Computed values

| compound | symmetry | case | functional | result |
|---|---|---|---|---|
| Hf<sub>2</sub>ON<sub>2</sub> | I4/mmm | (112)-oriented surface, terminated by Hf over ON<sub>2</sub> | DFT (r2SCAN) | outer atoms move out from slab middle (Hf) -0.22 Å |
| diiron arsenide | P4/nmm | (100)-oriented surface, terminated by Fe<sub>2</sub>As over Fe<sub>2</sub>As | DFT (r2SCAN) | outer atoms move out from slab middle (As) 0.24 Å |